Calculated properties

With PBEsol, we obtain for ordered PbSe$_{0.5}$S$_{0.5}$ [P4/mmm] (superlattice with 3/3 periodicity) (remark: doubtful: the k-mesh, or the interpolation on it, may be too coarse) a bulk modulus of 57 GPa.
Experiment gives MgO (Fm-3m) a bulk modulus of 162.2 GPa (periclase). With PBEsol+D3(BJ), we obtain for MgO a bulk modulus of 168 GPa.
Calculations on La2VWN4 [Pmma] (2 + 2 superlattice) with PET-OMat-S (machine-learned potential) yield a bulk modulus of 168 GPa.
With r2SCAN, we obtain for NbMoAs2 [C2] (3 + 3 superlattice) a bulk modulus of 183 GPa.
Calculations on HfAuGa [F-43m] with r2SCAN yield a bulk modulus of 139 GPa.
With r2SCAN, we obtain for AlB2-type NbB2 [P6/mmm] a bulk modulus of 296 GPa.
Measurements on CeO2 (Fm-3m) find a bulk modulus of 230 GPa (fluorite). With HSE06, we obtain for ceria (CeO$_{2}$) a bulk modulus of 209 GPa.
Calculations on CeCoSiH [P4/nmm] with MACE-MPA-0 (machine-learned potential) yield a bulk modulus of 95 GPa.
Calculations on LiTaO2 [P63/mmc] with MACE-MPA-0 (machine-learned potential) yield a bulk modulus of 172 GPa.
Calculations on YScN$_{2}$ [P4/mmm] (superlattice with 3/3 periodicity) with PET-OMat-S (machine-learned potential) yield a bulk modulus of 167 GPa.
With PBEsol, we obtain for Sc$_{4}$Ru$_{2}$LiCu [P4/mmm] (superlattice with 1/1 periodicity) a bulk modulus of 109 GPa.
With HSE06, we obtain for HfBiSb [P4/nmm] (superlattice with 1/1 periodicity) a bulk modulus of 86 GPa.
With SevenNet-0 (machine-learned potential), we obtain for Eu$_{2}$Li$_{2}$Te$_{2}$HF [P2$_{1}$/m] (superlattice with 2/2 periodicity) a bulk modulus of 42 GPa.
Calculations on Pd$_{3}$CuAgSb [Pmmm] (superlattice with 1/1 periodicity) with PET-MAD-S 1.6 (machine-learned potential) yield a bulk modulus of 124 GPa.
Calculations on Ir$_{3}$Sn [Pm-3m] with PET-OMAD-S (machine-learned potential) yield a bulk modulus of 285 GPa.
Calculations on ordered Ta$_{0.5}$Nb$_{0.5}$B$_{2}$ [P6/mmm] (superlattice with 1/1 periodicity) with BEEF-vdW yield a bulk modulus of 297 GPa.